First-principles data

Formula, Space group, Case, Functional, Remark, Result
tetragonal TaTiN2, P4/mmm, "+2.4% biaxial strain in the (001) plane, other dimensions held", revPBE, -, "density of states within about 0.2 eV of the Fermi level 0.477 states/eV per atom; mean Fermi velocity 7.862 10⁵ m/s; energy relative to the unstrained cell 25.16 meV/atom; mean in-plane stress, positive in tension 15.70 GPa"
tetragonal La2MnAlO6, P4/mmm, -, DFT-PBE, -, density of states within about 0.2 eV of the Fermi level 0.111 states/eV per atom; largest spin moment on one atom 3.588 μB
CrFeRh4Ge2, R-3m, -, DFT-PBE, -, density of states within about 0.2 eV of the Fermi level 0.869 states/eV per atom; spin polarisation near the Fermi level -18.24 %; largest spin moment on one atom 3.065 μB
monoclinic RuCoNi2, Cc, -, DFT-r2SCAN, -, density of states within about 0.2 eV of the Fermi level 1.058 states/eV per atom; spin polarisation near the Fermi level -40.75 %; largest spin moment on one atom 1.980 μB
Co3Ni3Cd2C2, Pmmm, -, DFT-PBE, -, density of states within about 0.2 eV of the Fermi level 0.665 states/eV per atom
monoclinic PdNi3Si4, Pm, -, WC, -, density of states within about 0.2 eV of the Fermi level 0.260 states/eV per atom
CeO, Fm-3m, -1.5% biaxial strain in the (111) plane, DFT-PBEsol, doubtful, density of states within about 0.2 eV of the Fermi level 1.213 states/eV per atom
AgAl, R-3m, -, DFT-PBE, -, density of states within about 0.2 eV of the Fermi level 0.352 states/eV per atom; mean Fermi velocity 9.757 10⁵ m/s
Janus PtSSe, P3m1, +2.4% biaxial strain in the (0001) plane, PBE+D3(BJ), doubtful, density of states within about 0.2 eV of the Fermi level 0.161 states/eV per atom
Sr2TiNbO6, P4/mmm, +1.5% biaxial strain in the (001) plane, DFT-PBE, -, density of states within about 0.2 eV of the Fermi level 0.203 states/eV per atom
cubic TiAg, Pm-3m, on the lattice of MgAg, PW91, -, density of states within about 0.2 eV of the Fermi level 0.947 states/eV per atom; mean Fermi velocity 2.909 10⁵ m/s; spin polarisation near the Fermi level 16.72 %; largest spin moment on one atom 1.023 μB
tetragonal Nb2Zr2N3, I4/mmm, -, LDA (VWN), -, density of states within about 0.2 eV of the Fermi level 0.479 states/eV per atom